DFT results

r²SCAN+rVV10 on rescaled rev-vdW-DF2 geometries run on Zn in place of one Si atom 4.6 Å below the Si/Ti-terminated C54-TiSi2(131) surface, axes a < b < c (remark: the same calculation in rev-vdW-DF2 missed its lab check on pure metals) finished: substitution energy (Zn taken from solid Zn, Si returned to solid Si) = 1.09 eV
DFT-PBEsol run on SiO2(101) (α-cristobalite, 4.9 single silanols/nm²), band of the bend of OH bonded to Si (mixed with the Si-O stretch of OH bonded to Si; motion of the slab's own bonds; the higher in wavenumber of 2 such; one mode per cell) at the reacting site after the step O-SiMe3* + [AlMe2(OiPr)]2 → O-Al2Me3(OiPr)2* + SiMe4 (earlier: SiMe3(NMe2) binds at O-H and loses NMe2 as HNMe2), cell area 1.6 nm² (remark: not checked against measurements; the product may have lower forms) finished: infrared intensity (per cell, field normal to the surface) = 2.8 km/mol
optB88-vdW on rev-vdW-DF2 geometries run on bare wurtzite ZnO(10-10), ordered monolayer of the carboxylic acid C5H10O2 (R-COOH → RCOO* + H*, R = butyl, H* on a surface anion) (remark: not checked against measurements; a small difference, which magnifies errors) finished: reaction energy per added molecule (on going from 2.98 to 3.98 per nm², negative if favourable) = -1.8 eV, reaction energy per added molecule (on going from 3.98 to 4.47 per nm², negative if favourable) = -1.4 eV
r²SCAN+rVV10 run on tetragonal (P42/nmc) HfO2 co-doped with 3.12 at.% Sc and 3.12 at.% P (cation basis), cell and ions relaxed to zero stress, single Hf30ScPO64 SQS cell (remark: not checked against measurements) finished: shortest edge of the pseudocubic cell = 5.047 Å, middle edge of the pseudocubic cell = 5.049 Å, longest edge of the pseudocubic cell = 5.171 Å
DFT (r2SCAN) run on CaF2 (Fm-3m), vacancy of Ca next to interstitial H, charge -1, C2v symmetry, local vibrational mode: the 3rd highest of 4, a bend or wag of H across its bonds to F and F finished: harmonic wavenumber = 1198 cm-1, harmonic wavenumber (72-site cell, one k-point) = 1198 cm-1, harmonic wavenumber (D in place of the defect's H) = 863 cm-1
r²SCAN on r²SCAN+rVV10 geometries run on O(2×1)/Mo(110) with threefold-hollow adsorption at θ_O = 0.5, O atom (in C13H17HfO; bonded to C and Hf, and to Mo of the surface) of reacted Hf(MeCp)2Me(OMe) (split into C13H17HfO (on Mo and O) and CH3 (on Mo)), adsorbate coverage of 0.55 per nm² (remark: other products may be lower) finished: Bader charge of O (ground state) = -1.21 e, Bader charge of O (with the core hole, counting its charge) = -0.74 e, adsorbate's gain of Bader electrons with the core hole (which overstates the charge transfer) = 0.46
r²SCAN+rVV10 run on a shorted capacitor of wurtzite Al0.67Sc0.33N (0001) between Ti-ended TiN(111) electrodes, 8 cation planes thick, ordered alloy with zigzag chains of the rarer cation, rock-salt TiN strained to fit the film, single domain, with Ga in place of all the outermost cations at its top interface, polarized toward the top interface (remark: not checked against measurements; the electrode is strained by up to 5.6%; an interface reacted) finished: out-of-plane polarization in the film's middle as a share of the bulk's = 99 %
r²SCAN + one-dimensional multiphonon theory with HSE06 coupling run on 4H-SiC (P63mc), Si on C's site next to a vacancy of C, on the quasi-cubic site of C and the quasi-cubic site of C, net spin 1 μB at charge -1 and 0 μB at charge -2 (remark: the same atoms are lower as another defect; it has rearranged away from the named sites; the carrier changes its orbital on the way; one vibration describes it poorly; such values missed their lab check badly, and real capture can be far faster) finished: direct multiphonon capture cross-section at 300 K (electron capture at charge -1) = 2.7e-22 cm²
hybrid DFT (HSE06) run on MgO (Fm-3m), B on Mg's site next to Ti on Mg's site, charge 0, spin 3/2, about C1 symmetry, nucleus: Ti with 6 O at 2.08 to 2.26 Å, part of the defect and with the most spin (remark: transition-metal guests' couplings missed their lab check; a state with opposed spins is lower; the ground state is unsure; much of the isotropic part may be the PAW potential's error; the orbital term is left out, and may be large) finished: principal ⁴⁷Ti hyperfine value (smallest in size) = 16.4 MHz, principal ⁴⁷Ti hyperfine value (middle in size) = 31.3 MHz, principal ⁴⁷Ti hyperfine value (largest in size) = 31.7 MHz, core-polarization part of the isotropic ⁴⁷Ti hyperfine coupling = 33.5 MHz
r²SCAN on HSE06 geometries run on monoclinic ZrO2 (P21/c), N on O's site next to Sc on Zr's site, charge -1, spin 1/2, on the O site with 4 Zr at a mean 2.21 Å, about C1 symmetry, nucleus: O with 2 Zr at 2.05 to 2.13 Å and 1 Sc at 2.07 Å, 2.64 Å from the atom with the most spin (remark: this charge is never the stable one; in a test radical the isotropic part was over 25% off the all-electron value) finished: isotropic ¹⁷O hyperfine coupling a = -15.7 MHz, axial ¹⁷O hyperfine coupling b (A∥ = a + 2b) = -7.82 MHz
TASK on r²SCAN geometries run on Br:CdSe in the wurtzite (P6₃mc) phase at [Br] = 1.1×10²¹ cm⁻³ (6.25% of the Se sites), non-SOC calculation, ordered array of charge-neutral dopants, undoped r2SCAN+rVV10 cell parameters (remark: not checked against measurements) finished: Fermi level above the conduction band edge (undoped host with as many electrons in rigid bands) = 1.351 eV, density of states at the Fermi level (undoped host with as many electrons in rigid bands) = 2.2e+21 per eV per cm³
rev-vdW-DF2 run on CH2CHCHCH(a) → CH2CHCCH(a) + H(a) on the Rh(100) facet finished: C-H distance in the transition state (breaking bond) = 1.54 Å, magnitude of the transition state's imaginary frequency (rigid slab) = 744 cm-1, net Bader charge on the adsorbate in the transition state = -0.39 e, zero-point correction to the forward barrier = -0.16 eV
RPBE on r²SCAN geometries run on rhenium (Re) (P63/mmc), niobium impurity atoms dissolved (remark: the same calculation in r2SCAN missed its lab check on differences between solutes) finished: equilibrium activation energy of diffusion by vacancies, from its most stable site = 4.41 eV
hybrid DFT (HSE06) run on As dangling bond backed by one each of Al, Ga and In, with an Br atom added, near the interface of Al2O3 on As-terminated In0.5Ga0.5As(001), 0.8 Å deep in In0.5Ga0.5As, measured from interface 2, its As-terminated (001) bottom face adjoining Al2O3 (remark: one site in one model; one charge is only metastable; a lower structure may be missing; the passivant doesn't stay bonded at the defect; includes a wider rearrangement of the stack; the defect moves or rebonds away from this site; this method missed its lab check) finished: transition level above valence band of In0.5Ga0.5As (-1/-2) = 0.87 eV
r²SCAN+rVV10 run on a-SiCN:H with 21 at.% H (modeled as Si46N32C26H28), reaction Si-H + HCl → Si-Cl + H2 of one molecule with one Si-H bond, one typical 1.5 Å bond, first coordination shell of the target Si: 1 × H at 1.50 Å and 3 × C at 1.82, 1.84, 1.88 Å, leaving H 1-fold coordinated by Si (remark: this method missed its lab check on reaction energies; the glass is a bond-switching model; this glass's gap and easiest reactions may be those of defects) finished: free energy of reaction (each gas at 1 bar, with the by-product removed to the gas, 25 °C) = -0.69 eV, free energy of reaction (each gas at 1 bar, with the by-product removed to the gas, 400 °C) = -0.60 eV, free energy of reaction (each gas at 1 bar, with the by-product removed to the gas, 900 °C) = -0.50 eV
HSE06 (partly with r²SCAN force constants) + T-matrix and Boltzmann transport run on beta-Si3N4 (P63/m), interstitial Pt, neutral, 1e20 defects/cm³ (remark: the same calculation in r2SCAN missed its lab check; the change in the bonds probably reaches beyond the atoms calculated; this method makes the pure crystal's conductivity far too high) finished: mean phonon-defect scattering rate (2 THz) = 200 ns⁻¹, mean phonon-defect scattering rate (3 THz) = 16 ns⁻¹, mean phonon-defect scattering rate (4 THz) = 12 ns⁻¹, mean phonon-defect scattering rate (6 THz) = 36 ns⁻¹, mean phonon-defect scattering rate (8 THz) = 95 ns⁻¹, mean phonon-defect scattering rate (12 THz) = 75 ns⁻¹